Calculated properties

* low-cristobalite SiO$_{2}$ (101) facet terminated by single silanols at 4.9/nm², C atom (in C6H19AlHfN3O2; bonded to 3 H and N; one of 6 alike) of the adsorbed product of the step Al-O-H* + Hf(NMe2)4 → Al-O-Hf(NMe2)3* + HNMe2 (earlier: AlMe3 monomer binds at O-H and loses Me as CH4, then H2O replaces the grafted group's Me with OH, releasing CH4 (twice)), coverage 0.61 per nm²: r2SCAN ΔSCF on r2SCAN+rVV10 geometries (remark: its lab check passed, but had no case like this; the product may have lower forms) BE(C 1s) relative to E$_{vac}$ of the surface prior to adsorption (single-line experimental calibration) 290.88 eV